Br-substituted cubic ZnS (F-43m) ([Br] = 4.0×10²⁰ cm⁻³, 1.56% of S sites), periodic array of neutral dopants, at the undoped r2SCAN lattice, no spin-orbit coupling; TASK on r2SCAN geometries (remark: not checked against measurements); E_F − E_CBM: 0.631 eV